First-principles data

compound & symmetry & case & functional & remark & result & measured \\
\hline
Sc$_2$Te$_3$ & #167 & - & DFT (r2SCAN) & - & K$_0$ 52 GPa & - \\
β-Ti3Au & Pm-3n & Cr substituting for Au, 1 in 8 & DFT (PBEsol) & - & N(E) within ~0.4 eV of E$_F$ 1.209 states/eV per atom & - \\
BiSSbSe$_2$ & #8 & - & PET-OMat-S+D3(BJ) (machine-learned potential) & - & ΔE$_f$ -0.35 eV per atom & - \\
(100)-oriented B19 MoRh surface & - & slab thickness = 13.1 Å & HSE03 & - & N(E) within ~0.2 eV of E$_F$ 0.684 states/eV per atom & - \\
Cl$_2$Cs$_2$F$_4$Pt & #139 & - & SevenNet-0 (machine-learned potential) & - & Voigt–Reuss–Hill shear modulus 4.39 GPa; Hill-averaged Young's modulus 11.76 GPa; second-order elastic constant C$_{11}$ 29.21 GPa; second-order elastic constant C$_{12}$ 9.12 GPa; second-order elastic constant C$_{13}$ 6.74 GPa; second-order elastic constant C$_{33}$ 14.29 GPa & - \\
Mg4ZnSe5 & R3m & (11-20) surface, 4.1 Å film & DFT (r2SCAN) & - & surface energy γ 0.43 J m⁻² & - \\
In5GaAs3Sb3 & P3m1 & neutral In vacancy (site 1 of 5), 36-atom cell, from the pure elements & DFT (r2SCAN) & doubtful & formation enthalpy 2.08 eV & - \\
C$_4$O$_4$Pb & #141 & neutral point defect $\mathrm{V_{C}}$ (2-fold site), 36-atom supercell & r2SCAN+rVV10 & - & computed largest E$_g$ near the Fermi energy 1.886 eV; computed occupied-unoccupied gap 1.886 eV & - \\
tetragonal HfO$_3$Sr & #140 & - & CAM-B3LYP & - & computed largest E$_g$ near the Fermi energy 8.928 eV; computed occupied-unoccupied gap 8.928 eV & HfO3Sr (cubic perovskite, Pm-3m): band gap 6.1 eV \\
In2Ga2PSb3 & Amm2 & Si substituting for Ga (next to 4 Sb), 1 in 8 & DFT (PBEsol) & - & substitution energy 0.76 eV & - \\
(10-10)-oriented Al$_4$MgY surface & #164 & slab thickness = 9.5 Å & r2SCAN+rVV10+SOC & - & work function φ 3.48 eV & - \\
(110)-oriented NpSb$_2$Y surface & #123 & slab thickness = 6.1 Å & DFT (LDA) & - & N(E) within ~0.2 eV of E$_F$ 2.659 states/eV per atom; electron spin polarization in an energy window around E$_F$ 96.08 %; maximum site-projected spin moment 3.807 μ_B & - \\